formula, functional, remark, result
breakdown of CC(O)CO already adsorbed on molybdenum (111) into CCO* and CO*, harmonic transition-state theory on rev-vdW-DF2, this method missed its lab check on barriers, "log10(k_f/s⁻¹) at 200 °C 7.4; log10(k_f/s⁻¹) at 300 °C 8.5; log10(k_f/s⁻¹) at 400 °C 9.2; lg(k_rev/s⁻¹) at 300 °C, site-normalised, unit coverages 0.9"
the reaction cyclo[CH(O)CHCH2CHCHCH]* + O* → cyclo[CCH(O)CHCHCHCH2]* + OH* on Rh(211), harmonic transition-state theory on RPBE//rev-vdW-DF2, -, "base-10 logarithm of the per-site forward rate constant in s⁻¹ at 200 °C and unit coverages 1.2; base-10 logarithm of the per-site forward rate constant in s⁻¹ at 300 °C and unit coverages 3.3; base-10 logarithm of the per-site forward rate constant in s⁻¹ at 400 °C and unit coverages 4.8; lg(k_rev/s⁻¹) at 300 °C, site-normalised, unit coverages 4.4"
breakdown of CH2OH already adsorbed on ruthenium (10-15) into CH2* and OH*, harmonic transition-state theory on r²SCAN+rVV10//rev-vdW-DF2, the same calculation in rev-vdW-DF2 missed its lab check on barriers, "log10(k_f/s⁻¹) at 200 °C 8.0; log10(k_f/s⁻¹) at 300 °C 9.0; log10(k_f/s⁻¹) at 400 °C 9.7; lg(k_rev/s⁻¹) at 300 °C, site-normalised, unit coverages -2.5"
dissociation of adsorbed H2O into adsorbed OH and H on Ir(211), harmonic transition-state theory on rev-vdW-DF2, this method missed its lab check on barriers, "log10(k_f/s⁻¹) at 200 °C 7.1; log10(k_f/s⁻¹) at 300 °C 8.0; log10(k_f/s⁻¹) at 400 °C 8.5; lg(k_rev/s⁻¹) at 300 °C, site-normalised, unit coverages 2.0; log10 of the fraction of gas-phase collisions with the surface that lead to reaction at 300 °C -1.0"
CHCHCHCCCH* dissociation to CHCHCHCC* and CH* on the silicon-terminated hexagonal MoSi2(10-11) surface, harmonic transition-state theory on optB88-vdW//rev-vdW-DF2, the same calculation in rev-vdW-DF2 missed its lab check on barriers, "log10(k_f/s⁻¹) at 200 °C -2.1; log10(k_f/s⁻¹) at 300 °C 0.6; log10(k_f/s⁻¹) at 400 °C 2.5; lg(k_rev/s⁻¹) at 300 °C, site-normalised, unit coverages -1.5"
dissociation of adsorbed NH2N into adsorbed NH2 and N on Cu(111), harmonic transition-state theory on RPBE//rev-vdW-DF2, -, "log10(k_f/s⁻¹) at 200 °C -1.5; log10(k_f/s⁻¹) at 300 °C 0.9; log10(k_f/s⁻¹) at 400 °C 2.7; lg(k_rev/s⁻¹) at 300 °C, site-normalised, unit coverages 3.3"
elementary step Ti(NH3)Cl2* → TiCl2* + NH3* on TiN(100) with mixed N/Ti termination, harmonic transition-state theory on optB88-vdW//rev-vdW-DF2, the same calculation in rev-vdW-DF2 missed its lab check on barriers, "log10(k_f/s⁻¹) at 200 °C 9.4; log10(k_f/s⁻¹) at 300 °C 9.9; log10(k_f/s⁻¹) at 400 °C 10.3; lg(k_rev/s⁻¹) at 300 °C, site-normalised, unit coverages 10.2"
the reaction SiH2CH3* → CH3* + SiH2* on Si-terminated Mo5Si3(110), harmonic transition-state theory on r²SCAN+rVV10//rev-vdW-DF2, the same calculation in rev-vdW-DF2 missed its lab check on barriers, "log10(k_f/s⁻¹) at 200 °C -6.9; log10(k_f/s⁻¹) at 300 °C -3.5; log10(k_f/s⁻¹) at 400 °C -1.2; lg(k_rev/s⁻¹) at 300 °C, site-normalised, unit coverages 1.0"
breakdown of CNC(CH2)NC already adsorbed on cobalt (0001) into CH2CNC* and CN*, harmonic transition-state theory on RPBE//rev-vdW-DF2, -, "log10(k_f/s⁻¹) at 200 °C -5.8; log10(k_f/s⁻¹) at 300 °C -2.6; log10(k_f/s⁻¹) at 400 °C -0.4; lg(k_rev/s⁻¹) at 300 °C, site-normalised, unit coverages 4.4"